crystal; case; functional; remark; result
the gas-phase protolysis TaH3Cp2 + CH3OH → TaH3(CH3O)Cp + CpH; -; transition-state theory with Eckart tunneling on r²SCAN-D4//ωB97X-D3(BJ); the same calculation in ωB97M-V missed its lab check on rates; "log₁₀ of the second-order rate constant (cm³ molecule⁻¹ s⁻¹) in the infinite-pressure limit at 100 °C -29.4; log₁₀ of the second-order rate constant (cm³ molecule⁻¹ s⁻¹) in the infinite-pressure limit at 200 °C -26.1; log₁₀ of the second-order rate constant (cm³ molecule⁻¹ s⁻¹) in the infinite-pressure limit at 300 °C -23.9; log₁₀ of the second-order rate constant (cm³ molecule⁻¹ s⁻¹) in the infinite-pressure limit at 400 °C -22.4"
hydroxyl-covered anatase TiO2(001) with a terminal OH density of 4.7 × 10¹⁴ cm⁻²; "C atom (in C2H5O; bonded to 2 H, O and C) of the adsorbed product of the step OH* + EtOH → OEt* + H2O, adsorbed at a surface density of 0.78 × 10¹⁴ per cm²"; HSE06 ΔSCF on r²SCAN+rVV10 geometries; "the real surface's full reconstruction is left out; the product may have lower forms"; C 1s core-level binding energy (CLBE, from the surface's pre-adsorption vacuum level, aligned to one measured peak) 291.77 eV
substitutionally Cl-doped HfS2 (P-3m1, 2.08% of S sites, 6.2×10²⁰ cm⁻³); bulk layered material, ordered neutral dopants, lattice constants fixed at pristine r2SCAN+rVV10 values, SOC neglected; HSE06 on r²SCAN+rVV10 geometries; not checked against measurements; scattering potential of the dopant for conduction electrons (product of cell volume and r.m.s. matrix element, wave vector change 1.00 Å⁻¹, 0.00 eV from the band edge) 39 eV Å³
monoclinic ZrO2 (P21/c) alloyed with Ca and Nb at 6.25% and 12.5% of the metal sites, respectively; relaxed lattice parameters and positions (zero stress), one Zr26Nb4Ca2O64 SQS, no configurational averaging; HSE06; not checked against measurements; calculated VBM–CBM gap (counting any defect levels) 4.7 eV